Calculations on a C atom (bonded to 3 H and C) of intact adsorbed EtOH on F-terminated monoclinic HfO2(001) (7.6 bridging F/nm²) (surface coverage 0.95 nm⁻²) with PBEsol ΔSCF on r²SCAN+rVV10 geometries (remark: its lab check passed, but had no case like this; one of several forms of this termination; the surface is metastable, as it has a lower form) yield a core-level C 1s binding energy (from the vacuum level of the adsorbate-free surface, calibrated to one measured line) of 290.90 eV.

With HSE06 ΔSCF on r²SCAN+rVV10 geometries, we obtain for a C atom (bonded to 3 H and Al; C-Al 1.97 Å) of intact adsorbed AlMe2Cl on clean anatase TiO2(101) surface (surface coverage 0.86 nm⁻²) (remark: its lab check passed, but had no case like this) a core-level C 1s binding energy (from the vacuum level of the adsorbate-free surface, calibrated to one measured line) of 288.39 eV.